Calculated properties

## Mn-In-Al compound Mn2InAl [P4/mmm, No. 123]
PBEsol results
bulk modulus: 132 GPa